First-principles data

compound  symmetry  case  functional  remark  result  experiment
K$_{2}$TaNbO$_{6}$  #123  -  DFT (PBE)  -  calculated bandgap 1.58 eV  KTa0.5Nb0.5O3 (alloy): band gap = 3.6 eV
Hg$_{2}$BiCl  #160  at 0.5 GPa  PBE+D4  -  V/N 32.3 Å³/atom  -
In2AlBN4  Cm  -  r2SCAN meta-GGA  doubtful  directionally averaged hole effective mass (harmonic mean) 1.448 m₀  -
TaWN$_{2}$  #156  -  WC  -  electronic DOS in a window of about ±0.2 eV centered on the Fermi energy 0.755 states/eV per atom; Fermi-surface average of v$_{F}$ 2.764 10⁵ m/s  -
trigonal HfMo2ReS8  P3m1, No. 156  uniaxially strained by -1.5% along [0001]  PBE+D3(BJ)  -  average lateral strain 0.074 %  -
MgCd$_{2}$Zn$_{3}$O$_{6}$  #156  -  DFT (PBE)  doubtful: it includes the strain energy of another functional's geometry  heat of formation -1.41 eV per atom  -
Ca$_{2}$PbSnO$_{6}$  #87  at 6 GPa  PBE+D3  doubtful  directionally averaged hole effective mass (harmonic mean) 1.566 m₀  -
Lu$_{2}$ZrN$_{2}$S$_{2}$  #187  -  revPBE  -  calculated minimum direct band gap 1.306 eV  -
Ta$_{2}$W$_{2}$MoN$_{5}$  #156  +2.4% (0001) biaxial strain, out-of-plane dimension fixed  DFT (PBEsol)  -  direction-averaged in-plane stress σ$_{ip}$ (positive for tension) 18.34 GPa  -
TiRuO$_{4}$  #65  -  r2SCAN meta-GGA  -  magnetic moment per atom 0.33 μ_B/atom  -
CsTlH$_{2}$  #166  -  DFT (PBEsol)  -  V/N 21.3 Å³/atom  -
LiCrAsCl  P3m1  -  MACE-MPA-0 (machine-learned potential)  -  modulus of rigidity (Hill average) 18.47 GPa; Young's modulus (Voigt–Reuss–Hill average) 48.11 GPa; elastic modulus C$_{11}$ 68.11 GPa; elastic modulus C$_{12}$ 31.94 GPa; elastic modulus C$_{13}$ 23.33 GPa; elastic modulus C$_{33}$ 72.35 GPa  -